r2SCAN+U+rVV10 run on Sr5CuO3(O2)3 (space group P2/c, No. 13) finished: bulk modulus K = 90 GPa
r2SCAN+rVV10 run on CsSc9In8Hf3Se24 (space group R-3m, No. 166) finished: bulk modulus K = 29 GPa
r²SCAN run on CaHgMo2O8 (space group I-4) finished: bulk modulus K = 92 GPa
r²SCAN run on Ca2MgIr2 (space group P4/mbm, No. 127) finished: bulk modulus K = 74 GPa